initially bare Mo(100), then modified (added N: 2.5 per nm²), recoil ejection of N from the surface, kick along the outward normal to the N atom, which has 5 N-Mo bonds to the surface and is outermost, 0.79 nm² cell at 0 K, one trajectory after a recoil of 7.974 eV; r²SCAN molecular dynamics; magnetization integrated over the atomic spheres of the N at 5.28 fs 0.01 μ_B; magnetization integrated over the atomic spheres of the N at 11.43 fs 0.01 μ_B; magnetization integrated over the atomic spheres of the N at 18.12 fs 0.92 μ_B; magnetization integrated over the atomic spheres of the N at 30 fs 1.54 μ_B; magnetization integrated over the atomic spheres of the N at 46.42 fs 1.75 μ_B; magnetization integrated over the atomic spheres of the N at 68.87 fs 1.85 μ_B